Relaxed structures from a DFT study of an ordered monolayer of the sulfonic acid C4H10O3S (R-SO3H → RSO3* + ½ H2, R = butyl) on bare TiN(100)

They can include metastable forms, forms that only their symmetry keeps from distorting, and reference structures, such as a clean host or a free molecule. Many lattices were held, and may come from another functional. Learned potentials proposed many of the starting structures, and made any amorphous part.

A slab (8 C, 18 H, 20 N, 6 O, 2 S and 20 Ti atoms), relaxed in rev-vdW-DF2 with the first 20 atoms held:
74
Lattice="0 10.77 0 -4.1423 -0.8285 0 0 0 36" pbc="T T F"
Ti -2.071 -0.414 1
N 0 0 1
N -2.485 1.657 1
Ti -0.414 2.071 1
Ti -2.9 3.728 1
N -0.828 4.142 1
N -3.314 5.799 1
Ti -1.243 6.213 1
Ti -3.728 7.87 1
N -1.657 8.285 1
N -2.071 -0.414 3.112
Ti 0 0 3.112
Ti -2.485 1.657 3.112
N -0.414 2.071 3.112
N -2.9 3.728 3.112
Ti -0.828 4.142 3.112
Ti -3.314 5.799 3.112
N -1.243 6.214 3.112
N -3.728 7.87 3.112
Ti -1.657 8.285 3.112
Ti -2.074 -0.413 5.225
N -0.003 -0.001 5.234
Ti -0.422 2.092 5.221
Ti -2.897 3.736 5.249
Ti -1.236 6.208 5.245
Ti -3.724 7.847 5.22
N -2.489 1.661 5.251
N -0.826 4.148 5.27
N -3.308 5.795 5.275
N -1.656 8.281 5.25
Ti -0.007 -0.002 7.224
N -2.079 -0.415 7.339
N -0.426 2.045 7.297
N -2.884 3.741 7.335
N -1.221 6.208 7.326
N -3.746 7.89 7.296
Ti -2.49 1.645 7.353
Ti -0.815 4.132 7.386
Ti -3.303 5.814 7.403
Ti -1.66 8.297 7.358
O -2.703 1.685 9.404
O -1.787 8.152 9.376
O -0.62 3.876 9.46
O -3.195 6.132 9.474
S -3.692 2.404 10.286
S -2.666 7.308 10.254
H -0.72 1.209 10.573
O -3.68 8.112 10.902
H -0.942 5.915 10.971
O -3.07 3.337 11.198
C -0.277 1.937 11.27
C -1.595 6.627 11.5
H -2.658 -0.098 11.632
H -1.095 2.439 11.81
H -0.99 7.488 11.823
C -3.404 0.469 12.215
H -3.025 5.203 12.258
H -0.514 10.367 12.646
C -2.358 5.98 12.652
H -2.87 1.26 12.769
H -0.682 4.694 13.097
C -4.097 -0.468 13.208
H -2.978 6.739 13.16
C -1.38 5.348 13.648
H -2.369 9.032 13.596
H -0.693 0.939 13.793
H -0.761 6.142 14.102
C -3.118 9.613 14.158
H -2.642 3.703 14.32
C -2.068 4.541 14.748
H -2.577 -0.427 14.782
H -3.647 8.92 14.832
H -2.769 5.163 15.329
H -1.329 4.123 15.45

A slab (8 C, 18 H, 20 N, 6 O, 2 S and 20 Ti atoms), relaxed in rev-vdW-DF2 with the first 20 atoms held:
74
Lattice="5.7992 3.3138 0 -3.3138 5.7992 0 0 0 36" pbc="T T F"
N 0 0 1
Ti -0.414 2.071 1
N 1.657 2.485 1
Ti 3.728 2.9 1
N -0.828 4.142 1
Ti 1.243 4.556 1
N 3.314 4.971 1
Ti -1.243 6.213 1
N 0.828 6.628 1
Ti 2.9 7.042 1
Ti 0 0 3.112
N -0.414 2.071 3.112
Ti 1.657 2.485 3.112
N 3.728 2.9 3.112
Ti -0.828 4.142 3.112
N 1.243 4.557 3.112
Ti 3.314 4.971 3.112
N -1.243 6.213 3.112
Ti 0.828 6.628 3.112
N 2.9 7.042 3.112
Ti -0.436 2.078 5.231
N 1.657 2.484 5.242
Ti 3.751 2.896 5.226
Ti 1.248 4.579 5.227
Ti -1.249 6.188 5.232
Ti 2.9 7.042 5.241
N 0.002 0.003 5.264
N -0.825 4.14 5.266
N 3.312 4.969 5.26
N 0.826 6.63 5.257
Ti 1.657 2.483 7.224
N -0.397 2.087 7.323
N 3.707 2.883 7.304
N 1.261 4.54 7.307
N -1.262 6.228 7.322
Ti 5.783 3.31 7.384
Ti -0.827 4.157 7.389
Ti 3.325 4.976 7.374
Ti 0.832 6.618 7.369
N 2.902 7.042 7.353
O 5.506 3.384 9.44
O 3.531 4.863 9.429
O 0.73 6.425 9.402
O -0.637 4.369 9.457
S 4.419 3.986 10.274
S -0.133 5.547 10.257
H 0.341 2.124 10.904
H 1.66 4.195 10.86
O -1.18 6.26 10.944
O 3.655 3.023 11.034
C -0.571 1.788 11.417
C 0.969 4.819 11.442
H -1.268 2.634 11.517
H 2.193 6.588 11.725
H 0.321 4.166 12.042
C 1.711 5.806 12.34
H 0.385 0.248 12.58
C -0.259 1.124 12.756
H 2.522 5.219 12.813
H 0.225 7.23 13.001
H 4.603 4.072 13.211
H 1.387 2.436 13.25
C 0.852 6.439 13.44
C 0.445 2.09 13.714
H 0.161 5.674 13.843
H -0.187 2.987 13.864
H 2.451 7.715 14.195
C 1.71 6.995 14.575
H -1.911 6.379 14.962
C 0.744 1.456 15.072
H 2.263 6.187 15.085
H 1.099 7.514 15.331
H -0.182 1.117 15.565
H 1.245 2.17 15.744

A slab (8 C, 18 H, 20 N, 6 O, 2 S and 20 Ti atoms), relaxed in rev-vdW-DF2 with the first 20 atoms held:
74
Lattice="5.7992 3.3138 0 -3.3138 5.7992 0 0 0 36" pbc="T T F"
N 0 0 1
Ti -0.414 2.071 1
N 1.657 2.485 1
Ti 3.728 2.9 1
N -0.828 4.142 1
Ti 1.243 4.556 1
N 3.314 4.971 1
Ti -1.243 6.213 1
N 0.828 6.628 1
Ti 2.9 7.042 1
Ti 0 0 3.112
N -0.414 2.071 3.112
Ti 1.657 2.485 3.112
N 3.728 2.9 3.112
Ti -0.828 4.142 3.112
N 1.243 4.557 3.112
Ti 3.314 4.971 3.112
N -1.243 6.213 3.112
Ti 0.828 6.628 3.112
N 2.9 7.042 3.112
Ti -0.407 2.075 5.237
Ti 3.734 2.893 5.239
Ti 1.238 4.551 5.214
N 3.32 4.97 5.228
Ti 2.904 7.048 5.228
N -0.001 0.002 5.258
N 1.662 2.485 5.273
N -0.832 4.145 5.268
Ti -1.25 6.215 5.252
N 0.826 6.624 5.271
N 1.241 4.555 7.222
N 3.733 2.879 7.33
Ti 3.373 4.971 7.294
Ti 0.839 6.585 7.343
N 2.886 7.028 7.299
N -0.407 2.085 7.355
Ti 1.647 2.527 7.371
Ti 5.794 3.318 7.369
Ti -0.882 4.149 7.386
N -1.236 6.233 7.36
O 3.338 4.89 9.353
O 2.537 9.007 9.42
O 1.551 3.23 9.545
O -1.261 4.259 9.525
O 1.062 5.717 9.608
S 1.992 4.609 9.927
S -2.299 4.976 10.32
H -0.725 6.716 10.617
C -1.509 6.283 11.257
O 2.823 7.449 11.288
H 1.01 1.235 11.399
H 4.249 5.277 11.582
C 2.216 4.586 11.707
H 4.117 3.541 11.931
H 1.764 5.526 12.044
H 1.628 3.728 12.068
C 3.676 4.528 12.152
H -0.308 4.895 12.401
C -0.967 5.761 12.583
H 0.655 7.188 12.769
H -1.804 5.376 13.188
C -0.212 6.84 13.359
H 2.444 1.921 13.482
H 0.005 2.277 13.611
C 3.759 4.853 13.647
H 3.299 5.845 13.813
H -0.138 0.558 14.053
C -0.607 1.548 14.169
H 3.157 4.127 14.227
H 0.892 5.467 14.648
C 0.242 6.353 14.735
H -0.564 1.821 15.236
H 0.808 7.131 15.273
H -0.623 6.07 15.358

A slab (4 C, 9 H, 12 N, 3 O, 1 S and 12 Ti atoms), relaxed in rev-vdW-DF2 with the first 12 atoms held:
41
Lattice="-3.3138 5.7992 0 -4.1423 -0.8285 0 0 0 36" pbc="T T F"
Ti -2.071 -0.414 1
N 0 0 1
Ti -4.557 1.243 1
N -2.485 1.657 1
N -4.971 3.314 1
Ti -2.9 3.728 1
N -2.071 -0.414 3.112
Ti 0 0 3.112
N -4.557 1.243 3.112
Ti -2.485 1.657 3.112
Ti -4.971 3.314 3.112
N -2.9 3.728 3.112
Ti -2.071 -0.414 5.246
N 0 0 5.248
Ti -4.563 1.263 5.231
Ti -2.895 3.709 5.233
N -2.486 1.652 5.259
N -4.972 3.32 5.262
Ti -3.313 5.798 7.245
N -4.568 1.225 7.318
N -2.888 3.748 7.318
N -2.071 -0.413 7.374
Ti -2.491 1.659 7.373
Ti -4.968 3.315 7.379
O -2.7 1.805 9.431
O -4.758 3.165 9.444
S -3.671 2.578 10.29
H -4.914 0.633 10.637
O -3.043 3.569 11.136
C -4.39 1.317 11.323
H -2.633 0.073 11.509
H -5.146 1.843 11.925
C -3.347 0.593 12.171
H -3.799 5.516 12.49
H -2.778 1.325 12.768
C -4.012 -0.43 13.097
H -5.637 4.002 13.219
H -0.553 0.925 13.787
C -6.32 4.542 13.895
H -2.693 4.622 14.517
H -5.709 5.174 14.56

A slab (4 C, 9 H, 12 N, 3 O, 1 S and 12 Ti atoms), relaxed in rev-vdW-DF2 with the first 12 atoms held:
41
Lattice="-3.3138 5.7992 0 -4.1423 -0.8285 0 0 0 36" pbc="T T F"
Ti -2.071 -0.414 1
N 0 0 1
Ti -4.557 1.243 1
N -2.485 1.657 1
N -4.971 3.314 1
Ti -2.9 3.728 1
N -2.071 -0.414 3.112
Ti 0 0 3.112
N -4.557 1.243 3.112
Ti -2.485 1.657 3.112
Ti -4.971 3.314 3.112
N -2.9 3.728 3.112
Ti -4.555 1.241 5.247
N -2.485 1.657 5.249
Ti -2.902 3.749 5.233
Ti -5.385 5.365 5.233
N -0.004 0.005 5.264
N -4.969 3.308 5.258
Ti -2.485 1.658 7.248
N -2.089 -0.4 7.319
N -2.882 3.717 7.318
Ti -0.006 -0.001 7.379
N -4.557 1.241 7.375
Ti -4.968 3.314 7.368
O -4.846 3.525 9.408
O -3.477 5.579 9.468
S -4.002 4.412 10.268
H -2.522 -0.095 10.914
O -2.984 3.663 10.97
H -4.28 0.855 11.419
C -5.102 5.109 11.479
H -1.8 2.019 11.859
H -5.617 4.218 11.867
C -5.006 0.758 12.244
C -1.101 0.115 12.584
H -3.479 5.412 12.89
H -4.297 2.602 13.172
H -1.764 0.061 13.467
C -4.538 1.566 13.454
H -3.632 1.131 13.909
H -5.318 1.593 14.234

A slab (4 C, 9 H, 12 N, 3 O, 1 S and 12 Ti atoms), relaxed in rev-vdW-DF2 with the first 12 atoms held:
41
Lattice="-3.3138 5.7992 0 -4.1423 -0.8285 0 0 0 36" pbc="T T F"
Ti -2.071 -0.414 1
N 0 0 1
Ti -4.557 1.243 1
N -2.485 1.657 1
N -4.971 3.314 1
Ti -2.9 3.728 1
N -2.071 -0.414 3.112
Ti 0 0 3.112
N -4.557 1.243 3.112
Ti -2.485 1.657 3.112
Ti -4.971 3.314 3.112
N -2.9 3.728 3.112
Ti -4.558 1.245 5.245
N -2.486 1.657 5.247
Ti -2.905 3.747 5.232
Ti -5.379 5.364 5.231
N -4.142 -0.823 5.256
N -4.972 3.308 5.266
Ti -2.487 1.659 7.243
N -2.061 -0.396 7.318
N -2.91 3.707 7.318
N -4.558 1.243 7.376
Ti -4.976 3.314 7.388
Ti -7.451 4.968 7.365
O -7.263 4.801 9.398
O -5.187 3.484 9.473
H -1.724 0.325 10.295
S -6.241 4.157 10.302
C -2.208 -0.225 11.113
H -4.129 0.788 11.26
O -2.676 4.097 11.285
H -4.729 5.172 11.762
C -3.212 0.656 11.862
H -2.764 1.664 11.907
H -4.069 -0.775 13.259
C -3.554 0.2 13.281
H -5.329 1.463 13.45
H -2.614 0.032 13.839
C -4.404 1.243 14.008
H -3.855 2.194 14.107
H -4.687 0.906 15.017

A slab (8 C, 18 H, 28 N, 6 O, 2 S and 28 Ti atoms), relaxed in rev-vdW-DF2 with the first 28 atoms held:
90
Lattice="-5.7992 7.4561 0 -5.7992 -3.3138 0 0 0 36" pbc="T T F"
Ti -6.214 -1.243 1
N -4.142 -0.829 1
Ti -2.071 -0.414 1
N 0 0 1
N -6.628 0.828 1
Ti -4.557 1.243 1
N -2.485 1.657 1
N -9.113 2.485 1
Ti -7.042 2.9 1
N -4.971 3.314 1
Ti -2.9 3.728 1
Ti -9.527 4.556 1
N -7.456 4.971 1
Ti -5.385 5.385 1
N -6.214 -1.243 3.112
Ti -4.142 -0.829 3.112
N -2.071 -0.414 3.112
Ti 0 0 3.112
Ti -6.628 0.828 3.112
N -4.557 1.243 3.112
Ti -2.485 1.657 3.112
Ti -9.113 2.485 3.112
N -7.042 2.9 3.112
Ti -4.971 3.314 3.112
N -2.9 3.728 3.112
N -9.527 4.557 3.112
Ti -7.456 4.971 3.112
N -5.385 5.385 3.112
Ti -6.195 -1.228 5.234
Ti -2.093 -0.431 5.223
N -0.001 0.001 5.244
Ti -8.682 0.434 5.214
Ti -4.575 1.229 5.235
N -2.486 1.658 5.243
Ti -7.056 2.901 5.236
Ti -9.506 4.557 5.231
Ti -5.387 5.383 5.233
N -4.144 -0.832 5.261
N -6.627 0.833 5.261
N -9.118 2.488 5.258
N -4.97 3.311 5.252
N -7.45 4.971 5.265
Ti -2.492 1.661 7.234
Ti -11.593 4.139 7.231
N -2.064 -0.388 7.32
N -7.029 2.914 7.334
Ti -4.974 3.314 7.252
N -2.91 3.713 7.282
N -9.535 4.535 7.321
N -6.223 -1.258 7.366
Ti -4.149 -0.83 7.373
Ti -6.621 0.823 7.371
N -4.553 1.252 7.377
Ti -9.109 2.482 7.367
Ti -7.457 4.983 7.38
N -5.385 5.387 7.362
O -3.998 -1.065 9.45
O -6.901 0.865 9.454
O -8.938 2.271 9.451
O -7.596 5.244 9.472
H -1.735 0.546 9.922
S -8.224 1.129 10.118
O -3.252 3.249 10.239
S -2.835 -1.5 10.295
C -2.116 0.05 10.833
H -6.751 3.485 11.011
H -2.981 0.635 11.19
H -5.696 2.13 11.461
O -9.036 5.193 11.453
H -5.939 6.897 11.493
H -6.005 -1.409 11.7
C -7.805 1.74 11.741
C -6.606 2.682 11.753
C -1.045 -0.082 11.909
H -8.721 2.241 12.092
H -7.63 0.839 12.352
C -6.486 -2.02 12.486
H -5.145 4.913 12.485
H -1.425 -0.735 12.714
H -1.625 1.811 12.765
C -6.434 3.294 13.147
H -4.269 3.493 13.094
C -5.158 4.124 13.253
H -4.628 -2.624 13.446
H -7.316 3.92 13.372
C -5.571 -2.121 13.706
H -6.416 2.488 13.905
H -5.318 -1.123 14.098
H -5.065 4.608 14.239
H -6.058 -2.688 14.517

A slab (8 C, 18 H, 28 N, 6 O, 2 S and 28 Ti atoms), relaxed in rev-vdW-DF2 with the first 28 atoms held:
90
Lattice="-5.7992 7.4561 0 -5.7992 -3.3138 0 0 0 36" pbc="T T F"
Ti -6.214 -1.243 1
N -4.142 -0.829 1
Ti -2.071 -0.414 1
N 0 0 1
N -6.628 0.828 1
Ti -4.557 1.243 1
N -2.485 1.657 1
N -9.113 2.485 1
Ti -7.042 2.9 1
N -4.971 3.314 1
Ti -2.9 3.728 1
Ti -9.527 4.556 1
N -7.456 4.971 1
Ti -5.385 5.385 1
N -6.214 -1.243 3.112
Ti -4.142 -0.829 3.112
N -2.071 -0.414 3.112
Ti 0 0 3.112
Ti -6.628 0.828 3.112
N -4.557 1.243 3.112
Ti -2.485 1.657 3.112
Ti -9.113 2.485 3.112
N -7.042 2.9 3.112
Ti -4.971 3.314 3.112
N -2.9 3.728 3.112
N -9.527 4.557 3.112
Ti -7.456 4.971 3.112
N -5.385 5.385 3.112
N -5.796 -3.311 5.238
Ti -6.23 -1.224 5.216
Ti -2.071 -0.408 5.23
Ti -8.698 0.417 5.247
Ti -4.556 1.256 5.238
Ti -9.513 4.546 5.238
Ti -5.379 5.363 5.204
N -4.143 -0.828 5.25
N -6.629 0.833 5.262
N -2.49 1.659 5.257
N -9.11 2.484 5.27
Ti -7.046 2.889 5.252
N -4.971 3.307 5.253
N -7.454 4.969 5.268
Ti -5.801 -3.298 7.234
N -5.386 5.385 7.211
N -6.197 -1.252 7.284
Ti -4.134 -0.83 7.251
Ti -4.967 3.278 7.337
N -2.909 3.732 7.327
Ti -7.436 4.986 7.326
N -2.062 -0.414 7.358
Ti -6.637 0.832 7.365
N -4.55 1.233 7.37
Ti -2.481 1.648 7.358
Ti -9.14 2.5 7.363
N -7.059 2.9 7.383
N -9.529 4.571 7.379
O -6.683 0.545 9.478
O -2.23 1.783 9.466
O -9.826 2.457 9.501
O -5.01 3.519 9.499
O -6.527 5.46 9.613
S -5.182 4.931 9.942
S -6.885 -0.802 10.1
O -5.661 -1.589 10.196
H -8.715 3.275 11.444
H -5.112 1.154 11.539
H -8.225 0.343 11.609
H -11.232 3.782 11.627
C -7.489 -0.463 11.75
C -5.105 4.951 11.729
H -3.648 -1.874 11.988
H -2.22 1.929 12.038
H -4.287 4.273 12.016
H -6.058 4.499 12.041
C -10.703 3.059 12.273
H -6.406 2.027 12.356
C -9.228 3.461 12.403
C -5.668 1.216 12.491
H -5.685 -0.927 12.825
C -6.408 -0.097 12.76
C -9.063 4.931 12.789
H -8.005 5.191 12.954
H -8.746 2.811 13.16
H -5.387 6.429 13.266
H -4.207 2.513 13.485
C -4.719 1.552 13.642
H -6.904 -0.036 13.748
H -9.61 5.165 13.719
H -3.943 0.775 13.754
H -5.261 1.618 14.6

A slab (8 C, 18 H, 28 N, 6 O, 2 S and 28 Ti atoms), relaxed in rev-vdW-DF2 with the first 28 atoms held:
90
Lattice="-5.7992 7.4561 0 -5.7992 -3.3138 0 0 0 36" pbc="T T F"
Ti -6.214 -1.243 1
N -4.142 -0.829 1
Ti -2.071 -0.414 1
N 0 0 1
N -6.628 0.828 1
Ti -4.557 1.243 1
N -2.485 1.657 1
N -9.113 2.485 1
Ti -7.042 2.9 1
N -4.971 3.314 1
Ti -2.9 3.728 1
Ti -9.527 4.556 1
N -7.456 4.971 1
Ti -5.385 5.385 1
N -6.214 -1.243 3.112
Ti -4.142 -0.829 3.112
N -2.071 -0.414 3.112
Ti 0 0 3.112
Ti -6.628 0.828 3.112
N -4.557 1.243 3.112
Ti -2.485 1.657 3.112
Ti -9.113 2.485 3.112
N -7.042 2.9 3.112
Ti -4.971 3.314 3.112
N -2.9 3.728 3.112
N -9.527 4.557 3.112
Ti -7.456 4.971 3.112
N -5.385 5.385 3.112
Ti -6.232 -1.244 5.236
N -4.142 -0.83 5.247
Ti -2.055 -0.397 5.22
Ti -8.683 0.414 5.235
Ti -4.553 1.245 5.235
Ti -7.059 2.882 5.212
Ti -9.544 4.544 5.233
N -7.456 4.972 5.244
Ti -5.368 5.401 5.235
N -5.799 -3.311 5.26
N -6.621 0.827 5.256
N -2.491 1.658 5.265
N -9.114 2.483 5.259
N -4.97 3.317 5.25
Ti -4.147 -0.826 7.241
Ti -4.966 3.317 7.249
Ti -7.451 4.971 7.237
N -6.203 -1.227 7.337
N -2.085 -0.437 7.312
N -7.032 2.921 7.277
N -2.91 3.717 7.333
Ti -6.629 0.837 7.36
N -4.553 1.244 7.363
Ti -2.48 1.647 7.377
Ti -9.121 2.497 7.366
N -9.521 4.571 7.366
N -5.389 5.375 7.373
Ti -5.797 7.449 7.372
O -6.781 1.108 9.411
O -0.232 0.054 9.453
O -2.3 1.41 9.491
O -8.842 2.465 9.463
S -7.511 2.211 10.11
S -1.084 0.986 10.264
O -6.71 3.419 10.269
H -8.071 5.725 10.443
O -6.137 -1.231 10.839
H -3.172 3.138 10.931
H -3.63 -0.744 11.048
C -2.635 -1.144 11.305
H -4.208 4.476 11.451
C -1.671 -0.009 11.623
H -9.782 3.9 11.553
C -7.887 1.523 11.714
C -3.297 3.909 11.709
H -6.968 0.982 11.991
H -0.74 -0.393 12.07
H -2.115 0.713 12.328
H -4.554 1.506 12.334
H -8.023 2.382 12.387
C -9.726 4.457 12.503
C -8.521 5.392 12.535
H -4.849 -2.409 12.591
H -7.577 4.82 12.602
H -5.583 2.836 12.9
C -4.652 2.287 13.109
C -3.461 3.242 13.078
H -2.529 2.704 13.335
H -9.698 3.733 13.336
H -2.775 -1.442 13.45
H -3.585 4.02 13.856
H -4.756 1.79 14.087
